Calculated properties

tetragonal Y₂NiAl₄Ge₂ (I4/mmm), -3.6% biaxial strain in the (110) plane | DFT (PBEsol) | electronic DOS in a window of about ±0.2 eV centered on the Fermi energy: 0.337 states/eV per atom | ΔE vs. the undeformed cell: 37.16 meV/atom | direction-averaged in-plane stress σ_ip (positive for tension): -9.735 GPa
hexagonal AlB₂ (P6/mmm), -1% uniaxial strain along [1-100] | MS1 | electronic DOS in a window of about ±0.2 eV centered on the Fermi energy: 0.127 states/eV per atom | ΔE vs. the undeformed cell: 1.597 meV/atom | uniaxial stress (tension positive): -6.074 GPa